Simulation summary

PBEsol predicts that LiGaSeS [I2₁2₁2₁, No. 24] has a mean electronic dielectric constant ε_∞ of 5.550 and a directionally averaged long-wavelength refractive index of 2.356.